Calculated properties

Q: What does GGA-PBEsol give for B<sub>4</sub>NPAs<sub>2</sub> (No. 115)?
A: The softest optical mode frequency at q = 0 (negative if unstable) is 57.44 cm⁻¹.

Task: estimate the GGA-PBEsol result for L12 PtPd<sub>3</sub> (biaxial ε<sub>∥</sub> = -3%, (001) plane).
Answer: softest optical mode frequency at q = 0 (negative if unstable) 129.3 cm⁻¹

Q: What does r²SCAN give for HfZr<sub>2</sub>GeO<sub>8</sub> (No. 35)?
A: The softest optical mode frequency at q = 0 (negative if unstable) is 77.96 cm⁻¹, the ε<sub>∞</sub> (isotropic average) is 4.537 and the zero-frequency electronic refractive index (directional average) is 2.130.

Task: estimate the r²SCAN result for Ga2NSb (Pmc21) (at 6 GPa).
Answer: softest optical mode frequency at q = 0 (negative if unstable) 29.95 cm⁻¹

Q: What does PET-OMAD-S (machine-learned potential) give for BaLaCu<sub>2</sub>Zn<sub>2</sub> (No. 164) (remark: doubtful: it relaxed to a cell whose proportions differ from the given one's by over 8%)?
A: The softest optical mode frequency at q = 0 (negative if unstable) is 48.86 cm⁻¹.

Task: estimate the BEEF-vdW result for FeIr<sub>2</sub>Al<sub>3</sub> (No. 123).
Answer: softest optical mode frequency at q = 0 (negative if unstable) 95.00 cm⁻¹

Q: What does GGA-PBEsol give for Ru<sub>3</sub>Ge<sub>2</sub> (No. 164)?
A: The softest optical mode frequency at q = 0 (negative if unstable) is 86.13 cm⁻¹, the e-ph resistivity at room temperature (I ∥ ab) is 29.92 μΩ·cm, the c-axis resistivity due to electron-phonon scattering at room temperature is 42.55 μΩ·cm, the electron-phonon coupling parameter is 1.100 and the electronic mean free path ℓ at room temperature is 1.907 nm.

Task: estimate the MACE-MPA-0 (machine-learned potential) result for RbAgH<sub>2</sub>Cl<sub>4</sub> (No. 23).
Answer: softest optical mode frequency at q = 0 (negative if unstable) -40.24 cm⁻¹

Q: What does MACE-MPA-0 (machine-learned potential) give for Pd2Si (Fm-3m)?
A: The softest optical mode frequency at q = 0 (negative if unstable) is 174.3 cm⁻¹.

Q: What does PET-OMAD-S (machine-learned potential) give for BaAg<sub>3</sub>Ge (No. 107) (using the BaAg<sub>3</sub>Pb cell parameters)?
A: The softest optical mode frequency at q = 0 (negative if unstable) is 35.26 cm⁻¹.

Task: estimate the GGA-PBEsol result for Zr2Pd2AlSb (I-42d).
Answer: softest optical mode frequency at q = 0 (negative if unstable) 108.6 cm⁻¹

Task: estimate the MACE-MPA-0 (machine-learned potential) result for ordered Mg<sub>0.25</sub>Zn<sub>0.75</sub>Se<sub>0.25</sub>S<sub>0.25</sub>Te<sub>0.5</sub> (No. 6).
Answer: softest optical mode frequency at q = 0 (negative if unstable) 43.63 cm⁻¹

Q: What does GGA-PBEsol give for CdO (No. 156)?
A: The softest optical mode frequency at q = 0 (negative if unstable) is 27.33 cm⁻¹, the Tr(κ<sub>L</sub>)/3 at room temperature is 8.035 W/m-K, the phonon thermal conductivity κ<sub>ph</sub> in the plane normal to c at room temperature is 8.674 W/m-K and the directionally averaged lattice thermal conductivity at room temperature without isotope scattering is 8.304 W/m-K.

Q: What does GGA-PBEsol give for VRu<sub>2</sub> (No. 71) (using the VNi<sub>2</sub> cell parameters)?
A: The softest optical mode frequency at q = 0 (negative if unstable) is 143.9 cm⁻¹.

Task: estimate the SevenNet-0 (machine-learned potential) result for La<sub>2</sub>C (No. 123).
Answer: softest optical mode frequency at q = 0 (negative if unstable) 44.62 cm⁻¹

Q: What does r²SCAN give for In<sub>4</sub>AlP<sub>4</sub>Bi (No. 44)?
A: The softest optical mode frequency at q = 0 (negative if unstable) is 23.95 cm⁻¹.